{"formula": "C8H4As2", "sg": "P2_1/c", "xc": "DSH", "computed smallest valence-to-conduction band gap at the same k-point [eV]": 3.091}
{"formula": "ordered GaBr1.5I1.5", "sg": "P-6", "case": "at 3 GPa", "xc": "r2SCAN+rVV10", "computed smallest valence-to-conduction band gap at the same k-point [eV]": 2.372}
{"formula": "SO3", "sg": "P2_1/c", "case": "uniaxial [001] strain of +2%", "xc": "DD-RSH-CAM", "computed smallest valence-to-conduction band gap at the same k-point [eV]": 10.85}
{"formula": "CsKInBi", "sg": "R3m", "case": "at 1.5 GPa", "xc": "BLYP", "computed smallest valence-to-conduction band gap at the same k-point [eV]": 0.800}
{"formula": "GaB3N4", "sg": "Imm2", "case": "at 8 GPa", "xc": "HSE06@PBE", "computed smallest valence-to-conduction band gap at the same k-point [eV]": 3.408}
{"formula": "argyrodite Li6PO5Br", "case": "(001) in-plane biaxial strain of +1.5%, no out-of-plane cell relaxation", "xc": "DFT-HSE06", "computed smallest valence-to-conduction band gap at the same k-point [eV]": 6.909, "E_strain [meV per atom]": 1.811, "average in-plane stress (σxx + σyy)/2 (tensile > 0) [GPa]": 2.139}
{"formula": "Cd4S2SeTe", "sg": "P3m1", "xc": "PBE0", "computed smallest valence-to-conduction band gap at the same k-point [eV]": 1.325}
{"formula": "SrO2", "sg": "I4/mmm", "xc": "MVS", "computed smallest valence-to-conduction band gap at the same k-point [eV]": 3.431}
{"formula": "Si2H8N2", "sg": "P2_1/c", "xc": "DFT-r2SCAN", "computed smallest valence-to-conduction band gap at the same k-point [eV]": 3.175}
{"formula": "LuAuSnS3", "sg": "Cmcm", "xc": "vdW-DF2", "computed smallest valence-to-conduction band gap at the same k-point [eV]": 1.202}
{"formula": "K2PtCl6-type Rb2TeCl6", "xc": "DFT-PBEsol", "computed smallest valence-to-conduction band gap at the same k-point [eV]": 2.686}
{"formula": "SrBa2Te3", "sg": "P-3m1", "case": "in the SrPb2Te3 lattice", "xc": "DFT-HSE06", "computed smallest valence-to-conduction band gap at the same k-point [eV]": 2.477, "directional harmonic mean hole mass ⟨1/mh*⟩⁻¹ [mₑ]": 0.329}
{"formula": "Ba8Sn3GeP8", "sg": "P1", "case": "(001) in-plane biaxial strain of -2.4%, no out-of-plane cell relaxation", "xc": "DFT-HSE06", "computed smallest valence-to-conduction band gap at the same k-point [eV]": 0.836}
{"formula": "ZnPb4Te2Se3", "sg": "Cm", "xc": "DFT-HSE06", "computed smallest valence-to-conduction band gap at the same k-point [eV]": 1.441}
{"formula": "Sr2Te3", "sg": "P-1", "case": "on the lattice of Sr2Se3", "xc": "optB88-vdW", "computed smallest valence-to-conduction band gap at the same k-point [eV]": 0.634}
{"formula": "NaAlSe2", "sg": "I-42d", "case": "uniaxial [110] strain of +1.6%", "xc": "DFT (LDA)", "computed smallest valence-to-conduction band gap at the same k-point [eV]": 2.389}